Computed values

magnesium nickel arsenide (Mg2Ni3As) (space group P63/mmc, hexagonal), indium replacing magnesium (InMg), 1 in 12
functional: PET-MAD-S 1.6 (machine-learned potential)
substitution energy: 0.49 eV

Fe4CoB2Si (space group Fmmm, orthorhombic), phosphorus replacing boron (PB), 1 in 8
functional: DFT-PBEsol
remark: doubtful: it relaxed to a cell whose proportions differ from the given one's by over 8%
substitution energy: 0.07 eV